First-principles data

Within PBEsol, La2YSc in Cm is found to have a lattice constant a of 6.096 Å, a lattice constant b of 3.520 Å and a lattice constant c of 11.52 Å. The (11-20) surface of MgHgI2 in R-3m (10.2 Å film) was studied in PBEsol, where its theoretical smallest direct gap equals 2.160 eV.